Calculated properties

Sr2Li2CoO2S2 (I4/mmm), +1.5% uniaxial strain along [001] / MACE-MPA-0 (machine-learned potential) (remark: doubtful: it relaxed to a cell whose proportions differ from the given one's by over 8%) / volume per atom 16.3 Å³ per atom
hafnium(IV) nitride (C2/m) / r2SCAN meta-GGA / E_f -1.99 eV per atom
PdIn2F6 (Fm-3m) / DFT-LDA (remark: without LO-TO splitting) / maximum zone-center phonon frequency (no LO-TO splitting) 583 cm^-1
Li2LaBiSe4 (P2/m) / r2SCAN meta-GGA / a-axis lattice constant 7.006 Å / lattice parameter b 4.215 Å / cell parameter along the c axis 7.276 Å / mass density 5.581 g/cc / mean nearest-neighbour distance 2.893 Å / angle β between the conventional lattice vectors a and c 110.2 °